According to HSE06, as a correction to r²SCAN+rVV10, the PbF3 (0001) surface (space group P-31c) (atoms: as cut) has an ionisation energy by HSE06 of 9.49 eV and an electron affinity by HSE06 of 4.99 eV.
According to r²SCAN+rVV10, K2NbSe2 (space group R3m) has a net magnetic moment of 0.00 μB per atom.